Simulation summary

Ir<sub>2</sub>Ge<sub>3</sub> (R-3c, No. 167) was studied in derived from our DFT code (r²SCAN) and from the RPA on formation and cohesion (on r²SCAN's orbitals), where its absolute difference between the RPA and DFT formation energies equals 0.061 eV per atom.

Within derived from our DFT code (r²SCAN) and from the RPA on formation and cohesion (on r²SCAN's orbitals), YSi2 (P6/mmm) is found to have an absolute difference between the RPA and DFT formation energies of 0.048 eV per atom.

Within derived from our DFT code (r²SCAN) and from the RPA on formation and cohesion (on r²SCAN's orbitals), Ge2Te3 (P-31m) is found to have an absolute difference between the RPA and DFT formation energies of 0.04 eV per atom.

Within derived from our DFT code (r²SCAN) and from the RPA on formation and cohesion (on r²SCAN's orbitals), GaTi<sub>3</sub>N<sub>2</sub> (P6<sub>3</sub>/mmc, No. 194) is found to have an absolute difference between the RPA and DFT formation energies of 0.123 eV per atom.

Within derived from VASP (r²SCAN) and from the RPA on formation and cohesion (on r²SCAN's orbitals), Ru<sub>3</sub>PdGa<sub>4</sub> (P4/mmm, No. 123) is found to have an absolute difference between the RPA and DFT formation energies of 0.011 eV per atom.

Within derived from our DFT code (r²SCAN) and from the RPA on formation and cohesion (on r²SCAN's orbitals), Sr<sub>2</sub>Ga<sub>2</sub>O<sub>5</sub> (Ima2, No. 46) is found to have an absolute difference between the RPA and DFT formation energies of 0.059 eV per atom.

ZnZr6N3 (P21/m) was studied in derived from VASP (r²SCAN) and from the RPA on formation and cohesion (on r²SCAN's orbitals), where its absolute difference between the RPA and DFT formation energies equals 0.079 eV per atom.

Within derived from our DFT code (r²SCAN) and from the RPA on formation and cohesion (on r²SCAN's orbitals), ZrTi<sub>2</sub>O (Cmmm, No. 65) is found to have an absolute difference between the RPA and DFT formation energies of 0.047 eV per atom.

TaNbC<sub>2</sub> (R-3m, No. 166) was studied in derived from VASP (r²SCAN) and from the RPA on formation and cohesion (on r²SCAN's orbitals), where its absolute difference between the RPA and DFT formation energies equals 0.047 eV per atom.

Hf<sub>6</sub>Al<sub>7</sub> (R-3m, No. 166) was studied in derived from VASP (r²SCAN) and from the RPA on formation and cohesion (on r²SCAN's orbitals), where its absolute difference between the RPA and DFT formation energies equals 0.072 eV per atom.

Within derived from our DFT code (r²SCAN) and from the RPA on formation and cohesion (on r²SCAN's orbitals), Pd<sub>3</sub>Au<sub>2</sub>Bi (P-3m1, No. 164) is found to have an absolute difference between the RPA and DFT formation energies of 0.014 eV per atom.

Within derived from our DFT code (r²SCAN) and from the RPA on formation and cohesion (on r²SCAN's orbitals), HfZr<sub>2</sub>Se<sub>6</sub> (P-3m1, No. 164) is found to have an absolute difference between the RPA and DFT formation energies of 0.079 eV per atom.

VCoSi (Pnma, No. 62) was studied in derived from our DFT code (r²SCAN) and from the RPA on formation and cohesion (on r²SCAN's orbitals), where its absolute difference between the RPA and DFT formation energies equals 0.051 eV per atom.

NaRhTe<sub>2</sub> (P-3m1, No. 164) was studied in derived from VASP (r²SCAN) and from the RPA on formation and cohesion (on r²SCAN's orbitals), where its absolute difference between the RPA and DFT formation energies equals 0.017 eV per atom.

Within derived from VASP (r²SCAN) and from the RPA on formation and cohesion (on r²SCAN's orbitals), HfRh<sub>6</sub>Ge<sub>3</sub>P (P-6m2, No. 187) is found to have an absolute difference between the RPA and DFT formation energies of 0.042 eV per atom.

Within derived from our DFT code (r²SCAN) and from the RPA on formation and cohesion (on r²SCAN's orbitals), ZrVSi (P4/nmm, No. 129) is found to have an absolute difference between the RPA and DFT formation energies of 0.04 eV per atom.

palladium diphosphide (C2/c, No. 15) was studied in derived from our DFT code (r²SCAN) and from the RPA on formation and cohesion (on r²SCAN's orbitals), where its absolute difference between the RPA and DFT formation energies equals 0.04 eV per atom.

ullmannite-type PdSbS was studied in derived from our DFT code (r²SCAN) and from the RPA on formation and cohesion (on r²SCAN's orbitals), where its absolute difference between the RPA and DFT formation energies equals 0.017 eV per atom.

Hf2Al3 (Fdd2) was studied in derived from VASP (r²SCAN) and from the RPA on formation and cohesion (on r²SCAN's orbitals), where its absolute difference between the RPA and DFT formation energies equals 0.074 eV per atom.

ZrTi<sub>3</sub>As<sub>2</sub> (I4mm, No. 107) was studied in derived from our DFT code (r²SCAN) and from the RPA on formation and cohesion (on r²SCAN's orbitals), where its absolute difference between the RPA and DFT formation energies equals 0.058 eV per atom.

B1 yttrium(III) nitride was studied in derived from our DFT code (r²SCAN) and from the RPA on formation and cohesion (on r²SCAN's orbitals), where its absolute difference between the RPA and DFT formation energies equals 0.039 eV per atom.

Ir3Zn2Si (Cmmm) was studied in derived from our DFT code (r²SCAN) and from the RPA on formation and cohesion (on r²SCAN's orbitals), where its absolute difference between the RPA and DFT formation energies equals 0.03 eV per atom.

LiAu<sub>3</sub>In (Cm, No. 8) was studied in derived from our DFT code (r²SCAN) and from the RPA on formation and cohesion (on r²SCAN's orbitals), where its absolute difference between the RPA and DFT formation energies equals 0.032 eV per atom.

Within derived from our DFT code (r²SCAN) and from the RPA on formation and cohesion (on r²SCAN's orbitals), Hf<sub>4</sub>C<sub>3</sub>O (Cmmm, No. 65) is found to have an absolute difference between the RPA and DFT formation energies of 0.023 eV per atom.